Simulation summary

crystal	system	method	remark	initial-state C 1s binding-energy shift with respect to the C interstitial with charge +4 [eV]
monoclinic ZrO2	C_O–Ti_Zr center, charge +2, on the O site with 3 Zr at 2.05 to 2.16 Å, atom: C with 2 O at 1.47 to 1.49 Å, 1 Ti at 1.98 Å and 2 Zr at 2.43 to 2.79 Å, part of the defect	r²SCAN ΔSCF	such values missed their lab check	-5.29